Calculated properties

DFT (r2SCAN) predicts that tetragonal YCu2GaGe in P4/nmm, #129 has an average volume of yttrium atoms by Bader partitioning of 15.6 Å³, an average volume of copper atoms by Bader partitioning of 15.3 Å³, an average volume of gallium atoms by Bader partitioning of 17.0 Å³ and an average volume of germanium atoms by Bader partitioning of 19.8 Å³.
DFT (r2SCAN) gives tetragonal NaAlGe in P4/nmm, #129 a ρλ figure of merit along the worst transport axis of 912 ×10⁻¹⁶ Ω m².